formula; space group; functional; intrinsic conductivity per unit relaxation time (σ/τ) at T = 300 K [×10¹⁸ per Ω m s]; intrinsic conductivity per unit relaxation time (σ/τ) at T = 600 K [×10¹⁸ per Ω m s]; intrinsic conductivity per unit relaxation time (σ/τ) at T = 900 K [×10¹⁸ per Ω m s]
Y₃Cu₃Sb₄; I4̄3d; HSE06 + spin-orbit coupling; 0.00014; 0.052; 0.44